Computed values

* Gd-In compound GdIn₃ (space group Pm3̄m): DFT-r2SCAN bulk modulus B0 59 GPa
* magnesium aluminum oxide (Mg₇Al₂₂O₄₀) (space group Cm), (001)-oriented surface: DFT-r2SCAN surface energy σ 2.19 J m⁻²
* ferroelectric LiNbO3 (space group R3c): PBEsol, with the gap widened to HSE06's ε∞ (scissor-corrected to the HSE06 gap) 4.6, static dielectric constant with the band gap corrected to the HSE06 value 30.9
* calcium cadmium oxide (Ca₃CdO₄) (space group Cmmm): HSE06 with spin-orbit coupling where it matters, averaged at 300 K, over all directions average hole effective mass (HSE06) 1.58 m_e